First-principles data

Q: What does r2SCAN give for Sr2RhAg in Amm2, #38?
A: The K0 is 38 GPa.